DFT results

Crystal & Symmetry & Functional & Result \\
\hline
CaLa$_2$Te$_3$ & No. 164 & LDA & calculated E$_g$ 0.00 eV \\
Fe6CoPt2Ni & P4mm & PBEsol & compression modulus 213 GPa \\